| crystal | space group | case | method | remark | result |
|---|---|---|---|---|---|
| splitting of surface-bound HCOOH into surface-bound COOH and one H adatom on Mo(110) with C6H5C2H5 preadsorbed at an areal density of 1.7 nm⁻² | - | 1.75 nm² cell, PhEt: ethylbenzene | optB88-vdW//rev-vdW-DF2 | the same calculation in rev-vdW-DF2 missed its lab check on clean surfaces' barriers; the barrier may be too high, as the path starts above the reactants' lowest state; the search may have missed a lower arrangement of the layer; the clean surface's cell may differ in width | energy of the transition state less that on the clean surface, both relative to the gas 0.00 eV |
| wurtzite AlN | P63mc | C on N's site next to a vacancy of N, charge +3, spin 1/2, about Cs symmetry, nucleus: Al with 3 N at 1.87 to 1.88 Å and 1 C at 2.08 Å, 2.08 Å from the atom with the most spin, mean of 2 alike | HSE06 | - | quadrupole coupling eQVzz/h of ²⁷Al 9.30 MHz; field-gradient asymmetry η 0.14; net spin on the atom (in its Voronoi cell) 0.055 electrons; net s spin on the atom (in its PAW sphere) 0.003 electrons; net p spin on the atom (in its PAW sphere) 0.024 electrons; net d spin on the atom (in its PAW sphere) 0.011 electrons |
| dimerized Si(100)-(2×1) surface saturated with one H atom per dimer atom | - | RuO4 adsorbed, surface cell area 1.18 nm² | HSE06-D3(BJ)//r2SCAN+rVV10 | not checked against measurements; a lower, reacted state exists; an electron probably moves on adsorption | molecular adsorption energy (negative if bound) -0.34 eV |
| the gas-phase dissociative ionization e⁻ + MoH(CO)5 → MoH(CO)4⁺ + CO + 2 e⁻ | - | - | B2GP-PLYP-D3(BJ)//ωB97X-D3(BJ) | not checked against measurements | thermochemical threshold energy at 0 K 8.86 eV |
| 5-layer stack of WSe2 in AbA CaC AcA CaC AcA stacking | - | atomic planes listed from the bottom, A/B/C for anions and a/b/c for cations | LDA | not checked against measurements | valence band maximum relative to the vacuum above -5.066 eV; conduction band minimum relative to the vacuum above -4.123 eV |
| organosilicate glass (SiCOH) with one methyl group to three Si (modelled as Si30C10O55H30) | - | one HCl molecule | transition-state theory on PBE0-D3(BJ) on r2SCAN+rVV10 geometries | not checked against measurements; the glass is a bond-switching model; uncertain by an order of magnitude or more; a real film may be far more permeable; in some cells one of the path's saddles is unconfirmed, so the barrier may be too low, or the top is approximate, as no saddle converged, or what the saddle joins is unconfirmed, or a lower path may be missing | log10 of the permeability in mol/(m s Pa) (dilute gas, 200 °C, median over 5 cells) -20.4; log10 of the permeability in mol/(m s Pa) (dilute gas, 400 °C, median over 5 cells) -18.8 |
| SiH3(NEt2) adsorbed on hydroxylated α-Al2O3(0001), with 15.3 bridging OH per nm² | - | intact molecule, surface coverage 0.73 nm^-2 | ωB97M-V//r2SCAN+rVV10 | not checked against measurements | adsorption energy (negative if bound) -0.79 eV |
| BN | F-43m | Ga on B's site at the coherent twin boundary on (111), a rotation twin, charge 0 | r2SCAN | not checked against measurements | segregation energy (on the site nearest the fault plane, negative if bound) -0.153 eV; segregation energy (on the lowest site near the fault, negative if bound) -0.156 eV; change in the fault energy per 1% of sites (estimated for a dilute random solution) -4.5 mJ/m² |